Task: estimate the ωB97X-D3(BJ) result for gaseous Fe(CO)3(py) (name: tricarbonyl(pyridine)iron).
Answer: stockholder (Hirshfeld) charge on Fe -0.01 e, Hirshfeld partial charge on each coordinated CO -0.09 e, Hirshfeld charge on the coordinated pyridine 0.28 e, Hirshfeld atomic spin population of iron 1.96, Hirshfeld spin density on each carbonyl ligand -0.01 and Hirshfeld spin population on the pyridine ligand 0.09